Simulation summary

Formula & Case & Method & Remark & Phononic thermal conductivity at room temperature with 1 × 10¹⁷ defects per cubic centimeter [W/mK] & Lattice component of the thermal conductivity at room temperature with 1 × 10¹⁸ defects per cm³ [W/mK] & Phonon thermal conductivity at room temperature and a defect density of 1 × 10¹⁹ cm⁻³ [W/mK] & Lattice contribution to the thermal conductivity at room temperature with 1 × 10²⁰ defects per cm³ [W/mK] \\
\hline
4H-silicon carbide & lithium dopant on a carbon site (Li_C), 4H phase, Li displaced from the quasi-cubic C site into an interstitial-vacancy-like geometry, +3 charge state, without phonon-electron scattering, isotropic average & r2SCAN + T-matrix and Boltzmann transport & this method missed its lab check on dopants that give free carriers; the defect's scattering is probably a little low & 426 & 409 & 323 & 167 \\